{"formula": "YCl₃ + SiH₃ → YCl₂ + SiH₃Cl (abstraction, gas phase)", "xc": "ωB97X-D3(BJ)", "d(Y-Cl) for the reacting bond of reactant 1 [angstrom]": 2.43, "first-reactant Mayer bond order for the Y–Cl bond that undergoes reaction": 1.02, "Y Hirshfeld charge (first reactant) [e]": 0.87}
{"formula": "gaseous YCl3(AsH3)", "xc": "PBE0-D3(BJ)", "d_Y-Cl (central atom-ligand bond) [angstrom]": 2.449, "d_Y-As (central atom-ligand bond) [angstrom]": 2.989, "IAO atomic charge at the Y center [e]": 1.14, "net Bader charge on the Y center [e]": 2.10}
{"formula": "gaseous YCl2(OEt)", "case": "name: dichloro(ethoxo)yttrium", "xc": "ωB97X-D3(BJ)", "centre-to-ligand Y–Cl distance [angstrom]": 2.466, "yttrium–oxygen distance [angstrom]": 1.979, "angle subtended at Y by two Cl atoms [°]": 124, "bond angle ∠(Cl–Y–O) [°]": 118}
{"formula": "gaseous YCl2Br", "case": "name: bromodichloroyttrium", "xc": "ωB97X-D3(BJ)", "centre-to-ligand Y–Cl distance [angstrom]": 2.429, "yttrium–bromine distance [angstrom]": 2.580, "bond angle ∠(Br–Y–Cl) [°]": 120, "angle subtended at Y by two Cl atoms [°]": 119}